* hydroxylated monoclinic HfO<sub>2</sub> (-111) facet with 2.3 terminal OH and 2.3 μ-OH groups per nm², surface O atom (bonded to 3 Hf, and to Hf of the adsorbate; 1.3 Å below the adsorbate-free surface's top heavy atom) beside the adsorbed product of the step O-Hf(NMe2)3* → O-Hf(NMe2)(NMeCH2)* + HNMe2 (earlier: Hf(NMe2)4 binds at O-H and loses NMe2 as HNMe2), adsorbed at an areal density of 0.76/nm²: PBEsol ΔSCF on r²SCAN+rVV10 geometries (remark: its lab check passed, but had no case like this; the product may have lower forms) BE(O 1s) relative to E<sub>vac</sub> of the surface prior to adsorption (single-line experimental calibration) 535.64 eV, O 1s binding energy shift relative to the substrate peak 0.29 eV